Within r²SCAN, F6HfPb [Cmme, #67] is found to have a hole mass (along b) of 0.69 m_e, a hole mass (along c) of 0.78 m_e and a hole mass (along a) of 7.4 m_e.

Within r²SCAN, BaO6Sc2Sr2 [I4/mmm, #139] is found to have a hole mass (in the ab plane) of 1.0 m_e.